First-principles data

1. AgCl(100) slab, reaction Ag(C2H5)* → Ag vacancy + Ag(C2H5)(g) at a top Ag atom (originally bonded to 4 Cl), lateral cell area of 1.81 nm²: RPBE//r²SCAN+rVV10 (remark: not checked against measurements; a state may be metastable; the whole slab distorted, so it may not be the real surface) energy to desorb the etch product 0.81 eV
2. GaF$_3$(01$\bar{1}$2) at its fivefold site, reaction Ga(tfac)* + 2 F* → Ga vacancy + GaF2(tfac)(g) (tfac = trifluoroacetylacetonate) at a top Ga atom (originally bonded to 5 F), lateral cell area of 2.01 nm²: r²SCAN+rVV10 (remark: not checked against measurements) energy to desorb the etch product 5.06 eV
3. (100) surface of β-ZrF$_4$ with one ZrF$_4$ unit added, reaction Zr(acnac)2* + 2 F* → ZrF2(acnac)2(g) (acnac = 4-iminopent-2-en-2-olate) at the added Zr atom (originally bonded to 6 F), lateral cell area of 1.54 nm²: HSE06-D3(BJ)//r²SCAN+rVV10 (remark: not checked against measurements) energy to desorb the etch product 3.04 eV
4. (01$\bar{1}$2) surface of α-AlF$_3$ at its pentacoordinate site, reaction Al(CF3COO)* + 2 F* → Al vacancy + AlF2(CF3COO)(g) at a top Al atom (originally bonded to 5 F), lateral cell area of 1.92 nm²: HSE06-D3(BJ)//r²SCAN+rVV10 (remark: not checked against measurements) energy to desorb the etch product 6.00 eV